DFT results

With r2SCAN, we obtain for Ni5Mn (space group #12) a bulk modulus of 186 GPa.
With HSE06, we obtain for MgSn(BO3)2 (space group R-3) (temperature: 300, grain: 1000) a lattice thermal conductivity along c at 300 K by the Boltzmann equation in HSE06 of 10.73 W/(m K).
Calculations on Hf2Zn3O7 (1 0 0) (space group #36) with r2SCAN yield a surface energy of 1.14 J/m2.
Calculations on CuNiMnO4 (space group Imma) with r2SCANh yield a magnetic moment of 0.57 μB/atom.
With G0W0@r2SCAN, we obtain for Hf2Al (space group I4/mcm) (start: r²SCAN) a lifetime of electrons at 2 eV by G0W0 of 4.9 fs, an inelastic mean free path of electrons at 2 eV by G0W0 of 1.8 nm, a lifetime of holes at 2 eV by G0W0 of 1.7 fs, an inelastic mean free path of holes at 2 eV by G0W0 of 0.8 nm and an inelastic mean free path of electrons at 5 eV by G0W0 of 0.5 nm.
With Eliashberg theory (on r2SCAN's linear response, with PBEsol's spin-orbit correction), we obtain for Hf3ScN4 (space group #221) a coherence length without defects in r2SCAN, with any correction for spin-orbit coupling of 166 nm, a product of λ and the phonons' mean square energy in r2SCAN, with any correction for spin-orbit coupling of 1064 meV² and a logarithmic mean energy of the phonons that couple of 28.7 meV.
Calculations on Ca2Nb2O7 (calcium pyroniobate) (space group #2) with r2SCAN yield a magnetic moment of 0.00 μB/atom.
With Boltzmann equation in r2SCAN+U, we obtain for KMnPO4 (space group P-1) a mean width of the phonons, as a share of their frequency, at 300 K by the Boltzmann equation in r2SCAN+U of 15.8 %.
With r2SCAN+rVV10, we obtain for the (010) surface of Ba2SrThTe7 (space group Imm2) a surface energy of 0.43 J/m2.
Calculations on Ga6Fe6Nd (space group #71) with r2SCAN+DMFT at 600 K with a fixed double counting, paramagnetic, from the conductivity under 0.5 eV yield a plasma energy of the conductivity under 0.5 eV by DMFT of 3.84 eV.
With r2SCAN, intrinsic part, bands filled at 300 K, we obtain for tungsten aluminium boride MAB phase a spin Hall conductivity in r2SCAN with the spin along its own flow of 160 ħ/e S/cm and a spin Hall conductivity in r2SCAN of -233 ħ/e S/cm.
With r2SCAN, we obtain for Ga2Fe8Si (1 0 0) (space group #12) a work function of 4.27 eV.
With HSE06, we obtain for Cd4OS3 (space group #215) a magnetic moment of 0.00 μB/atom.
Calculations on Ca3AsP2 (space group #189) with TASK yield a theoretical excess of the least direct gap over the band gap in TASK of 1.06 eV.
With HSE06, we obtain for ordered AgIn0.5Ga0.5S2 (space group #82) a lattice thermal conductivity in its best direction at 300 K by the Boltzmann equation in HSE06 of 1.44 W/(m K).
Calculations on AlTi2Ge3 (space group #38) with r2SCAN+rVV10 yield a ratio of the second-greatest to the greatest of the three principal plasma energies of 0.68, a share of sunlight that a flat surface absorbs of 46 %, a transmittance of daylight through a film 10 nm thick of 20 %, a plasmonic quality −ε1/ε2 at 633 nm of 0.00, a reflectance at 633 nm of 51 % and a contrast of the reflectance between polarisations at 633 nm of 8 points.
Calculations on AgYTe2 (space group #113) with DD-r2SCANH with spin-orbit coupling yield a theoretical band gap of 1.58 eV.
With r2SCAN, we obtain for SrCdGa (space group C2/m) a volume of 26.1 Å³/atom.
Calculations on D0a AlCu3 with r2SCAN yield a lightness L* of 86.8, a least plasma energy over polarisations of 7.53 eV, a ratio of the second-greatest to the greatest of the three principal plasma energies of 0.86, a share of sunlight that a flat surface absorbs of 23 %, a transmittance of daylight through a film 200 nm thick of 0.00 % and a plasmonic quality −ε1/ε2 at 555 nm of 1.61.
With r2SCAN, we obtain for Mg2NaF5 (space group #63) a formation energy of -3.59 eV/atom.
Calculations on BaZrN2 (space group P4/nmm) with full matrix elements in PBEsol, on HSE06's bands yield an electron mobility from full matrix elements of 93 cm²/(V s).
With Boltzmann equation in r2SCAN+U, with Ca's mass set to 160, we obtain for Mn3Ca2O8 (space group #12) (temperature: 300, mass of: Ca, mass: 160.0) (remark: without scattering by spins) a mean lattice thermal conductivity at 300 K by the Boltzmann equation in r2SCAN+U, with one element's mass changed of 11.58 W/(m K), a lattice thermal conductivity in its best direction at 300 K by the Boltzmann equation in r2SCAN+U, with one element's mass changed of 13.70 W/(m K), a lattice thermal conductivity in its worst direction at 300 K by the Boltzmann equation in r2SCAN+U, with one element's mass changed of 9.71 W/(m K), a ratio of the best direction's lattice thermal conductivity to the worst's at 300 K by the Boltzmann equation in r2SCAN+U, with one element's mass changed of 1.41, a mean lattice thermal conductivity with one isotope of each element at 300 K by the Boltzmann equation in r2SCAN+U, with one element's mass changed of 11.80 W/(m K) and a lattice thermal conductivity along a at 300 K by the Boltzmann equation in r2SCAN+U, with one element's mass changed of 10.02 W/(m K).
With r2SCAN, we obtain for Pd2NiAgO6 (0 0 1) (space group #12) an ionization potential of 4.59 eV.
Calculations on the (010) surface of Ta3AlC (space group Cmcm) with r2SCAN yield a work function of 4.32 eV.